Calculated properties

Calculations on the Ni_C defect in cubic diamond (C) (charge -1, spin 3/2, about Td symmetry, nucleus: Ni with 4 C at 1.77 Å, part of the defect and with the most spin) with DD-PBE0 on HSE06 geometries (remark: transition-metal guests' couplings missed their lab check; the orbital term is left out, and may be large) yield a ⁶¹Ni anisotropic hyperfine interaction constant b (A∥ = a + 2b) of 0.00 MHz.
With PBEsol on HSE06 geometries, we obtain for Ni on Si's site in Si2N2O [Cmc21] (charge 0, spin 2, about C1 symmetry, nucleus: Ni with 1 O at 1.77 Å and 3 N at 1.84 to 1.90 Å, part of the defect and with the most spin) (remark: transition-metal guests' couplings missed their lab check; the orbital term is left out, and may be large) a ⁶¹Ni anisotropic hyperfine interaction constant b (A∥ = a + 2b) of 8.29 MHz.